TeAsI (#156) by evGW0@r2SCAN → computed band gap 1.65 eV